Q: What does r2SCAN+D3(BJ) give for a Se$_\text{Te}$ center (site 3 of 3) in 1T'-tantalum(IV) telluride (1 of 18 replaced)?
A: The ΔE$_{sub}$ is -0.8 eV.

Task: estimate the PET-OMat-S (machine-learned potential) result for a Cd$_\text{Al}$ center (site 1 of 3) in Al6 Fe1 (Cmcm, no. 63) (1 of 24 replaced).
Answer: ΔE$_{sub}$ 0.9 eV

Q: What does r2SCAN+rVV10 give for a Bi$_\text{Te}$ center (site 1 of 2) in In4 S1 Se1 Te2 (R3m, no. 160) (1 of 8 replaced)?
A: The ΔE$_{sub}$ is 1.5 eV.

Task: estimate the LDA result for a Ge$_\text{Al}$ center (9-fold site) in Al16 Rh7 Ti6 (Fm$\bar{3}$m, no. 225) (1 of 16 replaced) (remark: doubtful: it includes the strain energy of another functional's geometry).
Answer: ΔE$_{sub}$ -0.2 eV